Computed values

| Compound | Space group | Method | Result |
|---|---|---|---|
| CaGeIrO6 | P-31c | DFT (r2SCAN) | zz component of the Ca electric-field-gradient tensor in its principal axis system -1.59 ×10²¹ V/m²; quadrupole asymmetry parameter for calcium 0.08; absolute value of the nuclear quadrupole coupling constant of calcium 1.57 MHz; Ca NQR frequency ν_NQR (highest line) 0.335 MHz; zz component of the Ge electric-field-gradient tensor in its principal axis system 1.82 ×10²¹ V/m²; quadrupole asymmetry parameter for germanium 0.06 |
| Rb2PtF6 | P-3m1 | GW (G0W0@r2SCAN) | calculated electronic band gap 7.1 eV |
| AsCl6Cs2K | Fm-3m, cubic | r2SCAN+rVV10 | average Bader volume per Cs atom 40.6 Å^3; average Bader volume per K atom 18.7 Å^3; average Bader volume per As atom 13.5 Å^3; average Bader volume per Cl atom 33.7 Å^3 |
| manganese(III) fluoride (MnF3) | Pm-3m, cubic | r2SCAN+U | unscreened free-carrier plasma energy ħω_p 3.13 eV; lowest volume plasmon energy Ep 2.74 eV; width of the transparency window above the plasmon 3.77 eV; plasmonic figure of merit −ε′/ε″ at 633 nm 1.5; percentage of solar radiation absorbed by an opaque slab 43 %; luminous transmittance of a 10 nm thick film 91 % |